DFT results

Within MACE-MPA-0 (machine-learned potential), tetragonal Ba2HfPbO6 in No. 123 is found to have a formation energy per atom of -2.7 eV atom⁻¹.